{"formula": "AlN", "case": "Zn_Al-Zn_Al, net charge 0, S = 1 spin state, roughly Cs-symmetric", "xc": "HSE", "remark": "sensitive to the k-mesh", "net spin on all the Al atoms [electrons]": 0.01, "net spin on all the N atoms [electrons]": 1.89, "net spin on all the Zn atoms [electrons]": 0.10}
{"formula": "α-Al2O3", "sg": "No. 167", "case": "Mg_Al-Hf_Al, charge state +1, total spin 1/2, approximate point group C1", "xc": "r²SCAN on HSE06 geometries", "net spin on all the Al atoms [electrons]": -0.02, "net spin on all the Hf atoms [electrons]": 0.00, "net spin on all the Mg atoms [electrons]": 0.00, "net spin on all the O atoms [electrons]": 1.02}